Calculations on orthorhombic Cs2PaS3 in Cmcm with r2SCAN+rVV10 yield an electron effective mass for density of states calculations of 9.9 mₑ, an effective density of states at the conduction band edge at 300 K of 7.8e+20 cm⁻³, a spacing of the two lowest conduction bands in the spin channel of the CBM of 0.00 eV, an E_CBM(opposite spin) − E_CBM of 0.38 eV, an effective hole mass of 22 mₑ and a DOS effective mass m*_DOS (holes) of 11 mₑ. With r2SCAN+U+rVV10, we obtain for monoclinic Fe2PdCl8 in C2/m an electron effective mass for density of states calculations of 15 mₑ, an effective density of states at the conduction band edge at 300 K of 1.5e+21 cm⁻³, a spacing of the two lowest conduction bands in the spin channel of the CBM of 0.06 eV, an effective hole mass of 36 mₑ, a DOS effective mass m*_DOS (holes) of 18 mₑ and a hole effective density of states (Nv) at 300 K of 1.9e+21 cm⁻³. Calculations on orthorhombic La2OSeCl2 in Pmc21 with r²SCAN yield an electron effective mass for density of states calculations of 2.6 mₑ, an effective density of states at the conduction band edge at 300 K of 1e+20 cm⁻³, an energy offset of the second conduction band from the first of 0.70 eV, an effective hole mass of 0.81 mₑ, a DOS effective mass m*_DOS (holes) of 2.1 mₑ and a hole effective density of states (Nv) at 300 K of 7.5e+19 cm⁻³. With r2SCAN+rVV10, we obtain for trigonal NaScPuCl6 in P-31c an electron effective mass for density of states calculations of 10 mₑ, an effective density of states at the conduction band edge at 300 K of 8.1e+20 cm⁻³, a spacing of the two lowest conduction bands in the spin channel of the CBM of 0.00 eV, an E_CBM(opposite spin) − E_CBM of 0.37 eV, a DOS effective mass m*_DOS (holes) of 13 mₑ and a hole effective density of states (Nv) at 300 K of 1.2e+21 cm⁻³. With r2SCAN+U, we obtain for NaNiP3O9 in R3 an electron effective mass for density of states calculations of 16 mₑ, an effective density of states at the conduction band edge at 300 K of 1.6e+21 cm⁻³, a spacing of the two lowest conduction bands in the spin channel of the CBM of 0.00 eV, an E_CBM(opposite spin) − E_CBM of 0.60 eV, an effective hole mass of 18 mₑ and a DOS effective mass m*_DOS (holes) of 19 mₑ. With r²SCAN, we obtain for orthorhombic Pb3UO6 in Pnma an electron effective mass for density of states calculations of 6.0 mₑ, an effective density of states at the conduction band edge at 300 K of 3.7e+20 cm⁻³, an energy offset of the second conduction band from the first of 0.00 eV, an effective hole mass of 2.0 mₑ, a DOS effective mass m*_DOS (holes) of 2.5 mₑ and a hole effective density of states (Nv) at 300 K of 1e+20 cm⁻³. Calculations on Rb2Cd2Si2O7 in P-31m with r²SCAN yield an electron effective mass for density of states calculations of 0.40 mₑ, an effective density of states at the conduction band edge at 300 K of 6.4e+18 cm⁻³, an energy offset of the second conduction band from the first of 3.78 eV, an effective hole mass of 2.2 mₑ, a DOS effective mass m*_DOS (holes) of 3.7 mₑ and a hole effective density of states (Nv) at 300 K of 1.8e+20 cm⁻³. Calculations on trigonal AcUZrS6 in P-31c with r2SCAN+rVV10 yield an electron effective mass for density of states calculations of 9.7 mₑ, an effective density of states at the conduction band edge at 300 K of 7.6e+20 cm⁻³, a spacing of the two lowest conduction bands in the spin channel of the CBM of 0.00 eV, a DOS effective mass m*_DOS (holes) of 24 mₑ, a hole effective density of states (Nv) at 300 K of 3e+21 cm⁻³ and a splitting between the top valence band and the next same-spin band of 0.00 eV. With r2SCAN+U, we obtain for triclinic Ac2MoSbO8 in P-1 an electron effective mass for density of states calculations of 6.5 mₑ, an effective density of states at the conduction band edge at 300 K of 4.2e+20 cm⁻³, a spacing of the two lowest conduction bands in the spin channel of the CBM of 0.07 eV, an effective hole mass of 9.0 mₑ, a DOS effective mass m*_DOS (holes) of 10 mₑ and a hole effective density of states (Nv) at 300 K of 8.5e+20 cm⁻³. Calculations on monoclinic La2NiPtO6 in P21/c with r2SCAN+U yield an electron effective mass for density of states calculations of 5.4 mₑ, an effective density of states at the conduction band edge at 300 K of 3.1e+20 cm⁻³, a spacing of the two lowest conduction bands in the spin channel of the CBM of 0.00 eV, an effective hole mass of 2.6 mₑ, a DOS effective mass m*_DOS (holes) of 4.0 mₑ and a hole effective density of states (Nv) at 300 K of 2e+20 cm⁻³. With r²SCAN, we obtain for cubic MgRh2Se4 in Fd-3m an electron effective mass for density of states calculations of 1.1 mₑ, an effective density of states at the conduction band edge at 300 K of 3e+19 cm⁻³, an energy offset of the second conduction band from the first of 0.00 eV, an effective hole mass of 2.1 mₑ, a DOS effective mass m*_DOS (holes) of 10 mₑ and a hole effective density of states (Nv) at 300 K of 8.1e+20 cm⁻³. With r2SCAN+rVV10, we obtain for triclinic C22H16Ag4N14O12 in P-1 an electron effective mass for density of states calculations of 7.9 mₑ, an effective density of states at the conduction band edge at 300 K of 5.5e+20 cm⁻³, an energy offset of the second conduction band from the first of 0.65 eV, an effective hole mass of 29 mₑ, a DOS effective mass m*_DOS (holes) of 9.4 mₑ and a hole effective density of states (Nv) at 300 K of 7.2e+20 cm⁻³. Calculations on Ba2LaCu2NbO8 in I4/mcm with r²SCAN yield an electron effective mass for density of states calculations of 1.7 mₑ, an effective density of states at the conduction band edge at 300 K of 5.4e+19 cm⁻³, a spacing of the two lowest conduction bands in the spin channel of the CBM of 0.02 eV, an effective hole mass of 0.65 mₑ, a DOS effective mass m*_DOS (holes) of 3.2 mₑ and a hole effective density of states (Nv) at 300 K of 1.4e+20 cm⁻³. Calculations on CsInAl2Cl8 in R-3 with r2SCAN+rVV10 yield an electron effective mass for density of states calculations of 0.71 mₑ, an effective density of states at the conduction band edge at 300 K of 1.5e+19 cm⁻³, an energy offset of the second conduction band from the first of 0.60 eV, an effective hole mass of 11 mₑ, a DOS effective mass m*_DOS (holes) of 15 mₑ and a hole effective density of states (Nv) at 300 K of 1.5e+21 cm⁻³. With r2SCAN+U, we obtain for monoclinic Sr3LaMn2W2O12 in P21 an electron effective mass for density of states calculations of 1.8 mₑ, an effective density of states at the conduction band edge at 300 K of 6.1e+19 cm⁻³, a spacing of the two lowest conduction bands in the spin channel of the CBM of 0.27 eV, an effective hole mass of 3.6 mₑ, a DOS effective mass m*_DOS (holes) of 3.7 mₑ and a hole effective density of states (Nv) at 300 K of 1.8e+20 cm⁻³. With r2SCAN+U, we obtain for Li3Ni(BO3)2 in P-1 an electron effective mass for density of states calculations of 23 mₑ, an effective density of states at the conduction band edge at 300 K of 2.7e+21 cm⁻³, a spacing of the two lowest conduction bands in the spin channel of the CBM of 0.00 eV, an effective hole mass of 20 mₑ, a DOS effective mass m*_DOS (holes) of 13 mₑ and a hole effective density of states (Nv) at 300 K of 1.2e+21 cm⁻³. Calculations on tetragonal Sr4SnTe5 in I4 with r2SCAN+rVV10 yield an electron effective mass for density of states calculations of 3.0 mₑ, an effective density of states at the conduction band edge at 300 K of 1.3e+20 cm⁻³, an energy offset of the second conduction band from the first of 0.53 eV, an effective hole mass of 0.54 mₑ, a DOS effective mass m*_DOS (holes) of 2.4 mₑ and a hole effective density of states (Nv) at 300 K of 9.5e+19 cm⁻³. Calculations on monoclinic Cs2U3Se8 in C2/m with r2SCAN+rVV10 yield an electron effective mass for density of states calculations of 3.6 mₑ, an effective density of states at the conduction band edge at 300 K of 1.7e+20 cm⁻³, a spacing of the two lowest conduction bands in the spin channel of the CBM of 0.33 eV, an E_CBM(opposite spin) − E_CBM of 0.35 eV, an effective hole mass of 1.3 mₑ and a DOS effective mass m*_DOS (holes) of 2.8 mₑ. With r2SCAN+U, we obtain for triclinic Li3FeRhO5 in P-1 an electron effective mass for density of states calculations of 11 mₑ, an effective density of states at the conduction band edge at 300 K of 8.6e+20 cm⁻³, a spacing of the two lowest conduction bands in the spin channel of the CBM of 0.00 eV, an effective hole mass of 14 mₑ, a DOS effective mass m*_DOS (holes) of 13 mₑ and a hole effective density of states (Nv) at 300 K of 1.2e+21 cm⁻³. With r²SCAN, we obtain for BaHg(SeO4)2 in R-3 an electron effective mass for density of states calculations of 0.50 mₑ, an effective density of states at the conduction band edge at 300 K of 8.8e+18 cm⁻³, an energy offset of the second conduction band from the first of 2.34 eV, an effective hole mass of 3.5 mₑ, a DOS effective mass m*_DOS (holes) of 7.6 mₑ and a hole effective density of states (Nv) at 300 K of 5.2e+20 cm⁻³. With r2SCAN+U, we obtain for KNaMoF6 in P-31c an electron effective mass for density of states calculations of 11 mₑ, an effective density of states at the conduction band edge at 300 K of 8.8e+20 cm⁻³, a spacing of the two lowest conduction bands in the spin channel of the CBM of 0.00 eV, an E_CBM(opposite spin) − E_CBM of 1.07 eV, a DOS effective mass m*_DOS (holes) of 25 mₑ and a hole effective density of states (Nv) at 300 K of 3.2e+21 cm⁻³. Calculations on orthorhombic Cs3LiP2O7 in C2221 with r²SCAN yield an electron effective mass for density of states calculations of 0.46 mₑ, an effective density of states at the conduction band edge at 300 K of 7.9e+18 cm⁻³, an energy offset of the second conduction band from the first of 0.58 eV, an effective hole mass of 12 mₑ, a DOS effective mass m*_DOS (holes) of 12 mₑ and a hole effective density of states (Nv) at 300 K of 1e+21 cm⁻³. Calculations on rock-salt strontia with r²SCAN yield an electron effective mass for density of states calculations of 1.2 mₑ, an effective density of states at the conduction band edge at 300 K of 3.3e+19 cm⁻³, an energy offset of the second conduction band from the first of 4.39 eV, an effective hole mass of 1.4 mₑ, a DOS effective mass m*_DOS (holes) of 4.8 mₑ and a hole effective density of states (Nv) at 300 K of 2.7e+20 cm⁻³. Calculations on triclinic Na4Cr3UO14 in P-1 with r²SCAN yield an electron effective mass for density of states calculations of 21 mₑ, an effective density of states at the conduction band edge at 300 K of 2.4e+21 cm⁻³, an energy offset of the second conduction band from the first of 0.00 eV, an effective hole mass of 11 mₑ, a DOS effective mass m*_DOS (holes) of 12 mₑ and a hole effective density of states (Nv) at 300 K of 1.1e+21 cm⁻³. Calculations on RbAgFe2Br8 in P-3 with r2SCAN+U+rVV10 yield an electron effective mass for density of states calculations of 13 mₑ, an effective density of states at the conduction band edge at 300 K of 1.2e+21 cm⁻³, a spacing of the two lowest conduction bands in the spin channel of the CBM of 0.00 eV, an effective hole mass of 5.6 mₑ, a DOS effective mass m*_DOS (holes) of 6.3 mₑ and a hole effective density of states (Nv) at 300 K of 4e+20 cm⁻³. With r2SCAN+rVV10, we obtain for rhombohedral Ba2OS in R-3m an electron effective mass for density of states calculations of 1.2 mₑ, an effective density of states at the conduction band edge at 300 K of 3.1e+19 cm⁻³, an energy offset of the second conduction band from the first of 2.91 eV, an effective hole mass of 1.2 mₑ, a DOS effective mass m*_DOS (holes) of 2.5 mₑ and a hole effective density of states (Nv) at 300 K of 1e+20 cm⁻³. Calculations on SrY2O4 in Fd-3m with r²SCAN yield an electron effective mass for density of states calculations of 0.47 mₑ, an effective density of states at the conduction band edge at 300 K of 8.1e+18 cm⁻³, an energy offset of the second conduction band from the first of 0.32 eV, an effective hole mass of 1.7 mₑ, a DOS effective mass m*_DOS (holes) of 6.3 mₑ and a hole effective density of states (Nv) at 300 K of 4e+20 cm⁻³. With r2SCAN+rVV10, we obtain for triclinic C4H2N3S2 in P-1 an electron effective mass for density of states calculations of 2.5 mₑ, an effective density of states at the conduction band edge at 300 K of 9.7e+19 cm⁻³, an energy offset of the second conduction band from the first of 0.02 eV, an effective hole mass of 3.4 mₑ, a DOS effective mass m*_DOS (holes) of 3.5 mₑ and a hole effective density of states (Nv) at 300 K of 1.7e+20 cm⁻³. With r2SCAN+rVV10, we obtain for rhombohedral CsAgIn2Cl8 in R-3 an electron effective mass for density of states calculations of 0.50 mₑ, an effective density of states at the conduction band edge at 300 K of 8.8e+18 cm⁻³, an energy offset of the second conduction band from the first of 0.80 eV, an effective hole mass of 16 mₑ, a DOS effective mass m*_DOS (holes) of 19 mₑ and a hole effective density of states (Nv) at 300 K of 2e+21 cm⁻³. With r2SCAN+rVV10, we obtain for orthorhombic Ba2BeNpS5 in Cmc21 an electron effective mass for density of states calculations of 11 mₑ, an effective density of states at the conduction band edge at 300 K of 8.9e+20 cm⁻³, a spacing of the two lowest conduction bands in the spin channel of the CBM of 0.00 eV, an effective hole mass of 6.5 mₑ, a DOS effective mass m*_DOS (holes) of 6.3 mₑ and a hole effective density of states (Nv) at 300 K of 4e+20 cm⁻³. With r2SCAN+rVV10, we obtain for rhombohedral SrCaAg2Br6 in R3 an electron effective mass for density of states calculations of 0.35 mₑ, an effective density of states at the conduction band edge at 300 K of 5.2e+18 cm⁻³, an energy offset of the second conduction band from the first of 2.10 eV, an effective hole mass of 1.3 mₑ, a DOS effective mass m*_DOS (holes) of 6.8 mₑ and a hole effective density of states (Nv) at 300 K of 4.4e+20 cm⁻³. With r²SCAN, we obtain for triclinic Ba9Ta2(N3)N9 in P-1 an electron effective mass for density of states calculations of 6.4 mₑ, an effective density of states at the conduction band edge at 300 K of 4.1e+20 cm⁻³, an energy offset of the second conduction band from the first of 0.00 eV, an effective hole mass of 11 mₑ, a DOS effective mass m*_DOS (holes) of 7.9 mₑ and a hole effective density of states (Nv) at 300 K of 5.5e+20 cm⁻³.